LiBaNpF$_{8}$ (I$\bar{4}$) | hybrid DFT (HSE06) | calculated lowest direct bandgap 3.11 eV
La4AgSiN (Cmcm) | DFT (r2SCAN) | elastic tensor component C$_{44}$ 17.4 GPa | elastic tensor component C$_{55}$ 44.1 GPa | elastic tensor component C$_{66}$ 14.3 GPa
SrN (C2/m) | DFT (r2SCAN) | effective mass of electrons 2.00 m_0
La4Ir2Sn (Cmcm) | DFT (r2SCAN) | occupation n_5s per Sn atom 1.4 | occupied Sn 5s band center relative to the Fermi level -6.83 eV | occupation n_5p per Sn atom 3.0 | occupied Sn 5p band center relative to the Fermi level -1.34 eV